Calculated properties

Compound  Symmetry  Theory  ΔHf [eV/atom]
Hf1 In1 Zr1  P4/nmm  DFT-PBEsol  -0.15